Compound, Symmetry, Case, Functional, Remark, Result
CoNiSi₄, R3̄m, -, PBEsol, -, DOS near EF (about ±0.4 eV) 0.189 states/eV per atom
CoFe(100) surface, Cmmm, 5.6 Å film, LDA (VWN), doubtful: it includes the strain energy of another functional's geometry, specific surface energy 3.16 J/m2
ZrMoN2, P-6m2, "(11-20) surface, 7.5 Å film", PBEsol, -, DOS near EF (about ±0.2 eV) 0.715 states/eV per atom
TaSnSe4, P-3m1, "neutral Cu interstitial, 24-atom cell", PBE+D3(BJ), -, maximum change in position of a host atom 0.327 Å
PtCuAl₄, P4/mmm, "Ag incorporated on the Cu sublattice (AgCu), 1 in 4", SCAN, doubtful: it includes the strain energy of another functional's geometry, ΔE_sub 0.37 eV
Mg3Zn2O5, Immm, "(010) surface, 4.2 Å film", HSE06@PBE, -, ionization potential 6.54 eV
tetragonal γ-LiAlO₂(001) surface, -, 7.9 Å film, HSE06@PBE, -, calculated Eg^dir 5.400 eV
Janus SnSSe, -, -, r²SCAN+D3(BJ), doubtful: it includes the strain energy of another functional's geometry, formation enthalpy -0.51 eV atom⁻¹
SnSiO₄, I4₁md, -, PBEsol, -, ρ 5.823 g/cm^3; mean NN distance 1.810 Å; cell parameter a 6.381 Å; cell length c 5.905 Å; average distance d_avg from Sn to the 6 nearest atoms 2.033 Å
Sc2AlN3, P-3m1, "(10-10) surface, 8.1 Å film", PET-MAD-S 1.6 (machine-learned potential), -, specific surface energy 3.47 J/m2
zinc-blende GaSb(110) surface, F4̄3m, 11.0 Å film, PET-MAD-S 1.6 (machine-learned potential), -, specific surface energy 0.57 J/m2
WSSe, R3m, "free-standing 2D crystal, 1 layer", PBE+D3(BJ), -, formation enthalpy -0.63 eV atom⁻¹
LaSbTe, P4/nmm, "neutral Sb antisite on the Te site (SbTe), 24-atom cell, from the pure elements", PET-OMat-S (machine-learned potential), -, E_f 1.75 eV
Sb₂SeTe₂, Cm, -, rev-vdW-DF2, -, cell parameter a 20.03 Å; length of lattice vector b 4.231 Å; cell length c 7.323 Å; ρ 6.233 g/cm^3; mean NN distance 2.965 Å; conventional unit cell angle β 97.29 °
Ta₂NbN₃(101̄0) surface, P6̄2m, 13.5 Å film, optB88-vdW, -, DOS near EF (about ±0.2 eV) 0.402 states/eV per atom
phenacite-type Ge₃N₄(0001) surface, -, 7.8 Å film, PBE, -, ionization potential 5.93 eV